## Ag2CdSiSSe3 [Cm]
r2SCAN results
lattice parameter along the a axis: 8.094 Å
lattice constant b: 8.196 Å
c: 7.186 Å

## NbVMo6 [P4/mmm], Ta substituting for Nb, 1 of 4 replaced
r2SCAN results
lattice parameter along the a axis: 4.449 Å
c: 6.296 Å
average nearest-neighbor distance at the 8-coordinate dopant site: 2.745 Å
relative change in volume per atom: -0.016 %

## Co5CuAl6 [Cmmm]
PBEsol results
lattice parameter along the a axis: 4.041 Å
lattice constant b: 12.13 Å
c: 5.637 Å
volumetric mass density: 6.249 g/cm³
average nearest-neighbor distance: 2.445 Å
smallest interatomic separation: 2.430 Å

## Mg2CdS2Se [Cmc2_1], Au substituting for Mg, 1 of 12 replaced
HSE06 results
lattice parameter along the a axis: 12.32 Å
lattice constant b: 7.186 Å
c: 6.696 Å
average nearest-neighbor distance at the 4-coordinate dopant site: 2.569 Å
relative change in volume per atom: 0.063 %

## Sb12Se2Te21 [R3], intermediate pair
rVV10 results
lattice parameter along the a axis: 11.71 Å
c: 29.36 Å
shortest Se–Se distance: 5.311 Å

## Sc2CuSe [P21/m]
r2SCAN results
lattice parameter along the a axis: 3.724 Å
lattice constant b: 3.860 Å
c: 10.79 Å

## AgCuCdGeSe4 [I-4], Au substituting for Ag, 1 of 4 replaced
r2SCAN results
lattice parameter along the a axis: 5.891 Å
c: 11.36 Å
average nearest-neighbor distance at the 4-coordinate dopant site: 2.601 Å
relative change in volume per atom: -0.130 %

## YZrZn2 [Fm-3m]
r2SCAN results
lattice parameter along the a axis: 6.880 Å
volumetric mass density: 6.342 g/cm³
average nearest-neighbor distance: 2.979 Å
smallest interatomic separation: 2.979 Å

## GaPO2S2 [P1], Sb substituting for P, 1 of 6 replaced
HSE06 results
lattice parameter along the a axis: 5.214 Å
lattice constant b: 5.462 Å
c: 5.507 Å
average nearest-neighbor distance at the 2-coordinate dopant site: 1.877 Å
relative change in volume per atom: 3.182 %

## Ti3AlO [Cmcm]
r2SCAN results
lattice parameter along the a axis: 3.021 Å
lattice constant b: 10.68 Å
c: 8.493 Å

## geikielite (MgTiO3) [R-3], Er substituting for Ti, 1 in 8
PBEsol results
lattice parameter along the a axis: 5.101 Å
c: 13.89 Å
average nearest-neighbor distance at the 6-coordinate dopant site: 2.135 Å
relative change in volume per atom: 2.303 %

## Mo5Cr3N8 [P3m1]
r2SCAN results
lattice parameter along the a axis: 2.804 Å
c: 21.83 Å

## TiHfCN [Pmm2], Sn substituting for Ti (next to 2 C and 4 N), 1 in 8
r2SCAN results
lattice parameter along the a axis: 3.170 Å
lattice constant b: 4.465 Å
c: 6.358 Å
average nearest-neighbor distance at the 6-coordinate dopant site: 2.257 Å
relative change in volume per atom: 1.757 %

## HfAuAg [P4/nmm], Ga substituting for Au, 1 in 8
r2SCAN results
lattice parameter along the a axis: 3.438 Å
c: 9.454 Å
average nearest-neighbor distance at the 14-coordinate dopant site: 3.071 Å
relative change in volume per atom: -0.342 %

## Pb2CdS3 [Imm2]
r2SCAN results
lattice parameter along the a axis: 4.185 Å
lattice constant b: 17.16 Å
c: 4.261 Å

## A-La2O3, S substituting for O (6-fold site), 1 of 18 replaced
HSE06 results
lattice parameter along the a axis: 3.944 Å
c: 6.282 Å
average nearest-neighbor distance at the 6-coordinate dopant site: 2.902 Å
relative change in volume per atom: 3.659 %

## Co2AlSi2 [P-3m1], Ru substituting for Al, 1 of 6 replaced
r2SCAN results
lattice parameter along the a axis: 3.911 Å
c: 4.593 Å
average nearest-neighbor distance at the 6-coordinate dopant site: 2.405 Å
relative change in volume per atom: 1.129 %

## ordered Zr0.5Ti0.5Te2 [P2/m], Co substituting for Ti, 1 of 4 replaced
r2SCAN+rVV10 results
lattice parameter along the a axis: 6.638 Å
lattice constant b: 3.886 Å
c: 6.687 Å
average nearest-neighbor distance at the 6-coordinate dopant site: 2.662 Å
relative change in volume per atom: -1.146 %

## HfZrCSi, (110) slab, film thickness ~12 Å, plane indexed on the ordered lattice
PBEsol results
lattice parameter along the a axis: 4.991 Å
lattice constant b: 5.024 Å
average nearest-neighbor distance: 2.403 Å
vertical height h between the lowest and highest atoms: 10.95 Å

## Ag2Ga3Al6 [R-3m], Cd substituting for Ga (site 1 of 2), 1 of 12 replaced
r2SCAN results
lattice parameter along the a axis: 2.939 Å
c: 73.35 Å
average nearest-neighbor distance at the 12-coordinate dopant site: 2.919 Å
relative change in volume per atom: 0.887 %

## Y8C4Bi [C2/m]
r2SCAN results
lattice parameter along the a axis: 17.55 Å
lattice constant b: 3.647 Å
c: 11.97 Å

## CoP2O7 [C2]
r2SCAN results
lattice parameter along the a axis: 6.559 Å
lattice constant b: 7.789 Å
c: 4.499 Å

## C40 TaSi2 [P6422], La substituting for Ta, 1 in 18
r2SCAN results
lattice parameter along the a axis: 4.813 Å
c: 6.639 Å
average nearest-neighbor distance at the 10-coordinate dopant site: 2.855 Å
relative change in volume per atom: 2.734 %

## ZrIr3B4 [P63/m], Hf substituting for Zr, 16.7% Hf
r2SCAN results
lattice parameter along the a axis: 7.582 Å
c: 3.526 Å
average nearest-neighbor distance at the 18-coordinate dopant site: 2.787 Å
relative change in volume per atom: -0.203 %

## In3Al2NP4 [Cm], Ge substituting for Al (next to 4 P), 1 in 6
r2SCAN results
lattice parameter along the a axis: 6.807 Å
lattice constant b: 3.926 Å
c: 16.26 Å
average nearest-neighbor distance at the 4-coordinate dopant site: 2.377 Å
relative change in volume per atom: 0.852 %

## NbMo3 [R-3m]
r2SCAN results
lattice parameter along the a axis: 8.991 Å
c: 2.771 Å
volumetric mass density: 9.777 g/cm³
average nearest-neighbor distance: 2.755 Å
smallest interatomic separation: 2.755 Å

## ordered In0.2Ga0.4Al0.4P [I-4m2], Cd substituting for Ga, 1 of 6 replaced
r2SCAN results
lattice parameter along the a axis: 3.930 Å
c: 28.10 Å
average nearest-neighbor distance at the 4-coordinate dopant site: 2.529 Å
relative change in volume per atom: 1.393 %

## KYO2 [P63/mmc]
PBEsol results
lattice parameter along the a axis: 3.432 Å
c: 12.33 Å

## SnGe2STe2 [Pm], As substituting for S (next to 4 Ge and 2 Sn), 1 in 4
r2SCAN results
remark: doubtful: the cells may differ in a second way, such as a distortion that only some of them made, so their differences needn't come from the stated change
lattice parameter along the a axis: 7.135 Å
lattice constant b: 4.117 Å
c: 11.16 Å
average nearest-neighbor distance at the 6-coordinate dopant site: 2.875 Å
relative change in volume per atom: -4.437 %

## Ba2Ta5O9 [P4/mmm], S substituting for O (site 1 of 4), 1 in 18
r2SCAN results
lattice parameter along the a axis: 4.255 Å
c: 12.12 Å
average nearest-neighbor distance at the 4-coordinate dopant site: 2.272 Å
relative change in volume per atom: 3.014 %

## hcp Ru [P63/mmc], Fe substituting for Ru, 1 in 36
r2SCAN results
lattice parameter along the a axis: 2.699 Å
c: 4.266 Å
average nearest-neighbor distance at the 12-coordinate dopant site: 2.671 Å
relative change in volume per atom: -0.255 %

## ordered CdSiP0.5As1.5 [C2], Se substituting for P, 1 of 4 replaced
r2SCAN results
lattice parameter along the a axis: 12.49 Å
lattice constant b: 5.859 Å
c: 5.897 Å
average nearest-neighbor distance at the 4-coordinate dopant site: 2.602 Å
relative change in volume per atom: 1.607 %